Calculated properties

| formula | symmetry | system | functional | remark | ΔE_sub [eV] |
|---|---|---|---|---|---|
| BaYIn2 | P4/mmm, no. 123 | calcium incorporated on the barium sublattice, 1-in-8 replacement | r²SCAN | - | 0.33 |
| In7NP6 | Cm, no. 8 | antimony incorporated on the phosphorus sublattice (site 3 of 3), 1-in-12 replacement | r²SCAN | - | 0.69 |
| pyrite-type RuO2 | - | arsenic incorporated on the ruthenium sublattice, 1-in-8 replacement | HSE | - | 0.64 |
| MgHg2S3 | Imm2 | In substituting for Hg, 1 in 10 | LAK | doubtful: it includes the strain energy of another functional's geometry | -1.24 |